Computed values

[r2SCAN] Li₂IrO₃ in #2: atomisation energy per atom including spin-orbit effects = 4.58 eV/atom
[r2SCAN+rVV10] Y₆OsCl₁₀ in #2: atomisation energy per atom including spin-orbit effects = 4.94 eV/atom